Calculated properties

## ZrTaSi2 (R-3m), neutral H interstitial, 28-atom cell
DFT (r2SCAN) results
maximum host-atom displacement Δr_max: 0.626 Å

## Cd5Se4Te (I-4m2)
DFT (PBE) results
remark: without LO-TO splitting
highest Γ-point phonon frequency: 182 cm⁻¹